Calculations on BaRh2SnSb [P4/nmm, No. 129] with r²SCAN yield a Fermi-level density of states of 0.75 per eV per atom. With r²SCAN, we obtain for Ba2SrBiO6 [P-31c, No. 163] a Fermi-level density of states of 0.67 per eV per atom. With r²SCAN, we obtain for Mn4CoZnN2 [P-6m2, No. 187] a Fermi-level density of states of 0.31 per eV per atom. With r²SCAN, we obtain for Y2IrAuC [P4/mmm, No. 123] a Fermi-level density of states of 0.30 per eV per atom.